Computed values

MgMn2Fe2(PO4)4 (Pm) by HSE06 => calculated least direct gap 1.79 eV
Y2PdGa6 (P-3m1) by r²SCAN => electrons per atom (filled shells, Y 4d) 2.2, band centre from the Fermi level (filled shells, Y 4d) -2.36 eV, electrons per atom (filled shells, Pd 4d) 9.2, band centre from the Fermi level (filled shells, Pd 4d) -3.58 eV, electrons per atom (filled shells, Ga 4s) 1.0, band centre from the Fermi level (filled shells, Ga 4s) -6.49 eV
O7 Pt2 Tl2 (#227) by r²SCAN => electron density of states mass 0.48 m_e, effective density of conduction states at 300 K 8.4e+18 per cm³, distance to the next conduction band 1.26 eV, hole mass 1.8 m_e, hole density of states mass 3.6 m_e, effective density of valence states at 300 K 1.7e+20 per cm³
Hg2 Ir1 O6 Rb2 (#2) by r2SCAN shifted to the HSE06 gap => refractive index at 589 nm (at 25° from c) 2.29, refractive index at 589 nm (at 26° from b) 2.70, refractive index at 589 nm (at 9° from a) 3.83
β-ReCl4 (#13) by r2SCAN+rVV10 => energy above hull 0.0 meV/atom, cohesive energy 3.55 eV/atom, density 4.59 g/cm³, formation energy with spin-orbit coupling -0.884 eV/atom
Co1 Cu1 Pt1 S4 (#74) by r²SCAN => mean Bader basin volume (Cu) 14.0 Å³, mean Bader basin volume (Co) 9.2 Å³, mean Bader basin volume (Pt) 15.5 Å³, mean Bader basin volume (S) 18.9 Å³
Ge2 Hf1 O8 Zr1 (#119) by r2SCAN shifted to the HSE06 gap => refractive index at 589 nm (across c) 1.94, refractive index at 589 nm (along c) 2.02
Cu7 Ni4 Pd1 (#2) by r²SCAN => formation energy 0.0 eV/atom